{"compound": "LaPdGa₅", "space_group": "#123", "system": "Ce-on-La substitution, 1 in 4", "method": "LDA", "remark": "doubtful: it includes the strain energy of another functional's geometry", "ΔE_sub [eV]": -0.04}
{"compound": "HfSn₃S₇Se", "space_group": "#160", "system": "Ga-on-Sn substitution, 1 in 12", "method": "SevenNet-0+D3(BJ) (machine-learned potential)", "ΔE_sub [eV]": 0.05}
{"compound": "Sr3CaO4", "space_group": "Pm-3m", "system": "S substituting for O (next to 6 Sr), 1 in 16", "method": "N12", "remark": "doubtful: it includes the strain energy of another functional's geometry", "ΔE_sub [eV]": 3.10}
{"compound": "Bi₃SbSe₃Te₃", "space_group": "#8", "system": "Sn-on-Bi substitution (site 1 of 3), 1 in 12", "method": "SCAN", "remark": "doubtful: it includes the strain energy of another functional's geometry", "ΔE_sub [eV]": 0.26}
{"compound": "Ti₃Nb₂C₄", "space_group": "#12", "system": "B-on-C substitution (next to 1 Nb and 5 Ti), 1 in 12", "method": "HSE06", "remark": "doubtful: it includes the strain energy of another functional's geometry", "ΔE_sub [eV]": 1.00}
{"compound": "Nb₂PtNi", "space_group": "#123", "system": "Pd-on-Ni substitution, 1 in 8", "method": "PBEsol", "ΔE_sub [eV]": -0.29}
{"compound": "B2 ruthenium monoaluminide", "system": "Sn-on-Ru substitution, 1 in 16", "method": "r2SCAN+rVV10", "remark": "doubtful: it includes the strain energy of another functional's geometry", "ΔE_sub [eV]": 1.11}
{"compound": "tungstenite (tungsten(IV) sulfide)", "space_group": "#194", "system": "Pb-on-W substitution, 1 in 8", "method": "MACE-MPA-0 (machine-learned potential)", "remark": "doubtful: it includes the strain energy of another functional's geometry", "ΔE_sub [eV]": 5.73}
{"compound": "Y₂AgAl₈", "space_group": "#65", "system": "Zn-on-Al substitution (site 2 of 3), 1 in 24", "method": "PET-OMAD-S (machine-learned potential)", "ΔE_sub [eV]": 0.09}
{"compound": "Au₅GaSn₄", "space_group": "#1", "system": "As-on-Sn substitution (site 2 of 4), 1 in 12", "method": "HSE06", "remark": "doubtful: it includes the strain energy of another functional's geometry", "ΔE_sub [eV]": 0.61}
{"compound": "Mg₄Pd₃", "space_group": "#148", "system": "Li-on-Pd substitution, 1 in 12", "method": "PBEsol", "ΔE_sub [eV]": 1.07}
{"compound": "Ti₃AuC", "space_group": "#221", "system": "B-on-C substitution, 1 in 8", "method": "PBEsol", "ΔE_sub [eV]": 1.53}
{"compound": "MgCd₄S₂Se₃", "space_group": "#8", "system": "P-on-S substitution (next to 4 Cd), 1 in 6", "method": "r2SCAN+D4", "ΔE_sub [eV]": 2.65}
{"compound": "alpha-As2Te3", "space_group": "C2/m", "system": "B substituting for Te (site 3 of 3), 1 in 18", "method": "vdW-DF2", "remark": "doubtful: it includes the strain energy of another functional's geometry", "ΔE_sub [eV]": 2.40}
{"compound": "RbCrCl₃", "space_group": "#15", "system": "Sb-on-Cr substitution (site 2 of 2), 1 in 8", "method": "MACE-MPA-0 (machine-learned potential)", "remark": "not the ground state", "ΔE_sub [eV]": 1.59}
{"compound": "stannite copper zinc tin sulphide", "system": "Ru-on-Sn substitution, 1 in 4", "method": "PBEsol", "ΔE_sub [eV]": 1.34}
{"compound": "Y₅Ge₆", "space_group": "#65", "system": "Sb-on-Ge substitution (9-fold site), 1 in 18", "method": "r2SCAN", "ΔE_sub [eV]": 0.11}
{"compound": "LaCuO₂", "space_group": "#194", "system": "Ni-on-Cu substitution, 1 in 8", "method": "MS1", "remark": "doubtful: it includes the strain energy of another functional's geometry", "ΔE_sub [eV]": 0.85}
{"compound": "GeSi₅C₅Sn", "space_group": "#143", "system": "As-on-C substitution (site 2 of 3), 1 in 30", "method": "r2SCAN+D3(BJ)-ATM", "remark": "doubtful: it includes the strain energy of another functional's geometry", "ΔE_sub [eV]": 2.76}
{"compound": "Ta₃Nb₂C₂N₃", "space_group": "#156", "system": "Zr-on-Ta substitution (site 1 of 3), 1 in 12", "method": "SOGGA11", "ΔE_sub [eV]": 0.35}
{"compound": "Mo₃VS₃Te₅", "space_group": "#1", "system": "Bi-on-Mo substitution (site 1 of 3), 1 in 6", "method": "r2SCAN+SOC", "remark": "doubtful: it includes the strain energy of another functional's geometry", "ΔE_sub [eV]": 4.15}
{"compound": "TiMo₃Se₈", "space_group": "#25", "system": "P-on-Se substitution (site 3 of 4), 1 in 16", "method": "SevenNet-l3i5 (machine-learned potential)", "remark": "doubtful: it includes the strain energy of another functional's geometry", "ΔE_sub [eV]": 0.51}
{"compound": "TiVMo₆", "space_group": "#123", "system": "Zr-on-vanadium substitution, 1 in 4", "method": "PBEsol", "ΔE_sub [eV]": 0.60}
{"compound": "YZr₂N₃", "space_group": "#139", "system": "P-on-N substitution (next to 1 Y and 5 Zr), 1 in 15", "method": "GAM", "ΔE_sub [eV]": 1.58}
{"compound": "TaMnGe", "space_group": "P-62m", "system": "Zr substituting for Ta, 1 in 9", "method": "HSE06", "remark": "doubtful: it includes the strain energy of another functional's geometry", "ΔE_sub [eV]": -1.47}
{"compound": "Ti₂Sn", "space_group": "#194", "system": "Y-on-Sn substitution, 1 in 12", "method": "r2SCAN+SOC", "remark": "doubtful: it includes the strain energy of another functional's geometry", "ΔE_sub [eV]": 2.84}
{"compound": "RbKCa₂Sb₂", "space_group": "#99", "system": "Sr-on-Rb substitution, 1 in 4", "method": "BLYP", "remark": "doubtful: it includes the strain energy of another functional's geometry", "ΔE_sub [eV]": 0.65}
{"compound": "Pb7SnSe3Te5", "space_group": "P1", "system": "Sb substituting for Pb (site 2 of 7), 1 in 14", "method": "rev-vdW-DF2", "remark": "doubtful: it includes the strain energy of another functional's geometry", "ΔE_sub [eV]": 1.39}
{"compound": "stannite Cu₂ZnGeTe₄", "system": "Hg-on-Cu substitution, 1 in 8", "method": "PET-OMat-S (machine-learned potential)", "ΔE_sub [eV]": 0.38}
{"compound": "Ag₂CdSiS₄", "space_group": "#31", "system": "Ga-on-Si substitution, 1 in 4", "method": "PBEsol", "ΔE_sub [eV]": 0.81}
{"compound": "V₂MoFe", "space_group": "#225", "system": "Mn-on-Fe substitution, 1 in 8", "method": "r2SCAN", "ΔE_sub [eV]": -0.25}
{"compound": "Ti₆GaSi", "space_group": "#187", "system": "As-on-Si substitution, 1 in 6", "method": "SevenNet-l3i5 (machine-learned potential)", "ΔE_sub [eV]": -0.33}